Simulation summary

PtFeMn$_{6}$N$_{2}$ (P4/mmm) was studied in PET-OMat-S (machine-learned potential), where its softest optical mode frequency at q = 0 (negative if unstable) equals 79.83 cm^-1.

Within DFT (LDA), Ca$_{3}$NAs (Pm$\bar{3}$m) is found to have a softest optical mode frequency at q = 0 (negative if unstable) of 92.44 cm^-1.

ScCuOTe (Pmm2) was studied in SevenNet-l3i5 (machine-learned potential), where its softest optical mode frequency at q = 0 (negative if unstable) equals 57.51 cm^-1.

Within PET-OMat-S (machine-learned potential), AlB2-type vanadium diboride (under uniaxial strain of +0.8% in the [1$\bar{1}$00] direction) is found to have a softest optical mode frequency at q = 0 (negative if unstable) of 448.9 cm^-1.

Within PET-MAD-S 1.6 (machine-learned potential), AuNaSe (P4/nmm) is found to have a softest optical mode frequency at q = 0 (negative if unstable) of -70.10 cm^-1.

hafnium silicate (Cmmm) (under 4.5 GPa pressure) was studied in DFT-PBEsol, where its softest optical mode frequency at q = 0 (negative if unstable) equals 126.5 cm^-1 and its ε$_{∞}$ (isotropic average) equals 4.301. In experiments on HfSiO4 (phase not stated) at ambient pressure, the electronic permittivity is 3.8.

A sheet of TiSe2 was studied in DFT-r2SCAN, where its softest optical mode frequency at q = 0 (negative if unstable) equals 128.8 cm^-1.

Cd2HgS3 (Imm2) (-2.25% biaxial strain in the (001) plane) was studied in Stillinger-Weber (force field), where its softest optical mode frequency at q = 0 (negative if unstable) equals 85.56 cm^-1.

ordered Mg$_{0.75}$Zn$_{0.25}$O (Cmmm) ((001) biaxial strain, ε = -2%) was studied in DFT-PBEsol, where its softest optical mode frequency at q = 0 (negative if unstable) equals 163.5 cm^-1.

cadmium sulfide (P6$_{3}$mc) (constrained to the CdSe lattice) was studied in DFT-r2SCAN, where its softest optical mode frequency at q = 0 (negative if unstable) equals 50.41 cm^-1.

Ge$_{2}$HfSnO$_{6}$ (P4/mmm) was studied in DFT-PBE, where its softest optical mode frequency at q = 0 (negative if unstable) equals -225.8 cm^-1.

Within PET-MAD-S 1.6+D3(BJ) (machine-learned potential), VBiLi$_{2}$O$_{6}$ (R3) is found to have a softest optical mode frequency at q = 0 (negative if unstable) of 168.1 cm^-1.